Calculated properties

| compound | case | functional | remark | result |
|---|---|---|---|---|
| gaseous ZrCpCl2 | name: dichloro(cyclopentadienyl)zirconium | ωB97M-V//ωB97X-D3(BJ) | not checked against measurements; spin-contaminated | vertical electron affinity 0.70 eV |
| gaseous WI2 | name: tungsten diiodide | r²SCAN-D4//ωB97X-D3(BJ) | not checked against measurements; probably a little low, as the bonds to iodine come out too short | vertical electron affinity 1.88 eV; vertical electron detachment energy of the anion 2.28 eV |
| gaseous Ni(EtCp)2 | name: bis(ethylcyclopentadienyl)nickel | ωB97M-V//ωB97X-D3(BJ) | not checked against measurements | vertical electron affinity 0.08 eV; adiabatic electron affinity EA_ad (anion undergoes rearrangement) 0.62 eV; anion VDE (rearranged anion structure) 1.69 eV |
| gaseous HfF | name: hafnium monofluoride | ωB97M-V//ωB97X-D3(BJ) | not checked against measurements | vertical electron affinity -0.02 eV |
| gaseous NiBr(NH2) | name: amidobromonickel | B2GP-PLYP-D3(BJ)//ωB97X-D3(BJ) | not checked against measurements | vertical electron affinity 2.61 eV; adiabatic EA 2.65 eV; vertical electron detachment energy of the anion 2.70 eV |
| gaseous TaI3 | name: tantalum triiodide | PBE0-D3(BJ)//ωB97X-D3(BJ) | not checked against measurements; a ground state's spin is unsure; probably a little low, as the bonds to iodine come out too short | vertical electron affinity 1.77 eV |
| gaseous OsO3F2 | name: difluorotrioxoosmium | r²SCAN-D4//ωB97X-D3(BJ) | not checked against measurements | vertical electron affinity 3.35 eV; adiabatic EA 3.71 eV |
| gaseous Ir(C2H4) | name: (ethylene)iridium | ωB97M-V//ωB97X-D3(BJ) | not checked against measurements; unsure, as CCSD(T) disagrees; spin-contaminated | vertical electron affinity 0.41 eV |
| gaseous IrI4 | name: iridium tetraiodide | B2GP-PLYP-D3(BJ)//ωB97X-D3(BJ) | not checked against measurements; probably a little low, as the bonds to iodine come out too short | vertical electron affinity 3.17 eV |
| gaseous Ru(OMe) | name: methoxoruthenium | B2GP-PLYP-D3(BJ)//ωB97X-D3(BJ) | not checked against measurements; not a one-electron transition, so may not be a spectrum's first strong band | vertical electron affinity 0.78 eV |
| gaseous CaI2 | name: calcium diiodide | r²SCAN-D4//ωB97X-D3(BJ) | not checked against measurements; probably a little low, as the bonds to iodine come out too short | vertical electron affinity 1.05 eV; vertical electron detachment energy of the anion 1.44 eV |
| gaseous ZrHF | name: fluorohydridozirconium | B2GP-PLYP-D3(BJ)//ωB97X-D3(BJ) | not checked against measurements; spin-contaminated | vertical electron affinity 0.69 eV; adiabatic EA 0.74 eV; vertical electron detachment energy of the anion 0.76 eV |